Calculated properties

Task: estimate the HSE result for a neutral Si-site vacancy (VSi) in monoclinic Y$_{6}$Si$_{2}$PTe$_{3}$ [C2/m] (36-atom cell).
Answer: density of states within about 0.4 eV of the Fermi energy 0.274 states/eV per atom

Task: estimate the r²SCAN result for a neutral Cu-site vacancy (VCu) (next to 3 Ag and 9 Cu) in rhombohedral Ag$_{4}$Cu$_{3}$ [R$\bar{3}$m] (28-atom cell).
Answer: mean radial displacement of the defect's first coordination shell (positive outward) -0.029 Å and largest host-atom relaxation distance 0.065 Å

Task: estimate the HSEsol result for the (0001) surface of MnPt3 [P63/mmc] (6.8 Å film).
Answer: magnetization M 1.2 Bohr magnetons per atom

Q: What does mTASK give for rhombohedral Pd$_{3}$Sn$_{4}$ [R$\bar{3}$m]?
A: The density of states within about 0.2 eV of the Fermi energy is 0.309 states/eV per atom.

Q: What does GGA-PBEsol give for the (100) surface of In3GaAl2N6 [C2] (5.0 Å film)?
A: The surface energy is 1.9 J/m².

Task: estimate the SevenNet-l3i5 (machine-learned potential) result for a Ge atom occupying an Al lattice site (GeAl) in hexagonal Zr$_{6}$RhAl$_{2}$ [P$\bar{6}$2m] (1 in 6).
Answer: energy of substitution -1.2 eV

Q: What does PET-MAD-S 1.6 (machine-learned potential) give for orthorhombic Sc$_{4}$P$_{3}$S [Cmmm]?
A: The mean atomic volume is 19 Å³/atom.

Q: What does r²SCAN give for Ti3MnPd4 [P4/mmm]?
A: The theoretical band-gap energy is 0.0 eV.

Q: What does GGA-PBEsol give for the (1 1 0) surface plane of orthorhombic distrontium silicide [Pnma] (4.3 Å film)?
A: The surface energy is 0.5 J/m².

Task: estimate the GGA-PBEsol result for neutral antisite Pt on the Cu sublattice (PtCu) in rhombohedral Ca$_{2}$Pt$_{3}$Cu [R$\bar{3}$m] (24-atom cell).
Answer: density of states within about 0.4 eV of the Fermi energy 0.542 states/eV per atom

Q: What does r²SCAN give for monoclinic Hf$_{2}$Zr$_{4}$CO$_{2}$ [C2/m]?
A: The transverse sound velocity v$_{t}$ of the polycrystalline aggregate is 2.907 km s⁻¹ and the θ$_{D}$ from elastic constants is 383.9 K.

Q: What does r²SCAN+D3(BJ) give for neutral antisite Sn on the Se sublattice (SnSe) in Janus SnSSe [P3m1] (27-atom cell, from the pure elements) (remark: doubtful: it includes the strain energy of another functional's geometry)?
A: The defect formation energy is 2.2 eV.

Q: What does HISS give for a P atom occupying a Si lattice site (PSi) (site 1 of 5) in monoclinic Ge$_{8}$Si$_{5}$C$_{3}$ [Cm] (1 in 15)?
A: The density of states within about 0.4 eV of the Fermi energy is 0.099 states/eV per atom.

Task: estimate the r²SCAN+rVV10 result for a neutral Hf self-interstitial (Hf$_\text{i}$) in monoclinic HfNi$_{2}$Si$_{3}$ [C2/m] (48-atom cell).
Answer: density of states within about 0.4 eV of the Fermi energy 0.402 states/eV per atom

Q: What does r²SCAN+rVV10 give for triclinic Mo$_{2}$O$_{2}$ICl$_{7}$ [P1]?
A: The ρ is 3.433 g/cc, the avg. NN distance r$_{NN}$ is 2.131 Å, the lattice parameter along the a axis is 6.286 Å, the unit-cell edge length b is 6.496 Å, the c-axis length is 7.935 Å and the nearest-neighbor distance averaged over Cl atoms is 2.300 Å.

Q: What does r²SCAN+SOC give for Zn substituting for Al in VNi2Al [Fm-3m] (1 in 8)?
A: The energy of substitution is 0.9 eV.

Q: What does PET-OMAD-S (machine-learned potential) give for the (1 0 0) surface plane of orthorhombic PdAl$_{3}$ [Pnma] (6.7 Å film)?
A: The surface energy is 1.3 J/m².

Task: estimate the HSE result for a Bi atom occupying an Ag lattice site (BiAg) in α′-Ag$_{3}$In [Pm$\bar{3}$m] (1 in 24) (remark: doubtful).
Answer: density of states within about 0.4 eV of the Fermi energy 0.262 states/eV per atom

Q: What does r²SCAN+rVV10 give for the (1 0 0) surface plane of tetragonal AgZnAsO$_{4}$ [I$\bar{4}$] (12.4 Å film) (remark: doubtful: it includes the strain energy of another functional's geometry)?
A: The surface energy is 0.8 J/m².

Task: estimate the rev-vdW-DF2 result for monoclinic TeSePtS$_{6}$ [Cm] (remark: doubtful: it relaxed to a cell whose proportions differ from the given one's by over 8%).
Answer: hole effective mass (harmonic mean over directions) 0.738 m_0 and ΔH$_{mix}$ relative to Te$_{2}$PtS$_{6}$ (C2/m) and Se$_{2}$PtS$_{6}$ (C2/m) 7.279 meV per atom

Task: estimate the HSE result for a W atom occupying a Mo lattice site (WMo) (site 2 of 2) in beta-magnesium molybdate [C2/m] (1 in 4).
Answer: lattice parameter along the a axis 10.32 Å, unit-cell edge length b 9.307 Å, c-axis length 7.034 Å, mean distance between the dopant and its 4 nearest neighbours 1.770 Å and volume change per atom 0.252 %

Q: What does HLE17 give for neutral antisite Ir on the Au sublattice (IrAu) in tetragonal ScIrAu$_{2}$ [P4/mmm] (32-atom cell)?
A: The density of states within about 0.4 eV of the Fermi energy is 0.230 states/eV per atom.

Task: estimate the r²SCAN result for neutral antisite Pt on the Zr sublattice (PtZr) in tetragonal ZrPt$_{6}$Al [P4/mmm] (32-atom cell).
Answer: mean radial displacement of the defect's first coordination shell (positive outward) 0.004 Å and largest host-atom relaxation distance 0.005 Å

Q: What does GGA-PBEsol give for a neutral F-site vacancy (VF) (next to 2 Ag) in monoclinic AgBi$_{2}$F$_{8}$ [C2/m] (33-atom cell)?
A: The density of states within about 0.4 eV of the Fermi energy is 0.167 states/eV per atom.